Calculations on ordered Hg₀.₇₅Zn₀.₂₅Te (space group P4̄m2, #115) (biaxial ε∥ = -1.2%, (001) plane) with DFT (LDA) yield a lowest optical phonon at the zone centre (negative if imaginary) of 20.23 cm⁻¹.

Calculations on Ir2PtNiGe4 (space group Pm) with optB88-vdW yield a density of states within about 0.2 eV of the Fermi level of 0.225 states/eV per atom.

Calculations on a nanosheet of MoS₃Se₃W₂ with HSE06@PBE yield a calculated band gap of 2.34 eV.

With vdW-DF-C09, we obtain for WO3 (space group Pm-3m) (remark: doubtful) a mean electron effective mass of 0.22 electron masses. As measured, WO3 (P21/c) has an electron mass of 0.9 m_e (298 K, approximate value).

Calculations on FeNi₂Pd (space group R3m, #160) with DFT (LDA) yield a net magnetic moment of 1.05 μB per atom.

Calculations on AlO₃Y (space group R3̄c, #167) (+3.38% [0001]/[11̄00] shear strain) with DFT-PBEsol yield a calculated band gap of 4.74 eV.

With MACE-MPA-0 (machine-learned potential), we obtain for ordered AlP₀.₇₅As₀.₂₅ (space group Cm, #8) (-3.6% axial strain in the [010] direction) a volume of 20.9 Å³ per atom.

With DFT-PBE, we obtain for ordered Cs₀.₅K₀.₅NbO₃ (space group P4/mmm, #123) (remark: doubtful) a hole mass (harmonic mean over directions) of 1.182 m_e.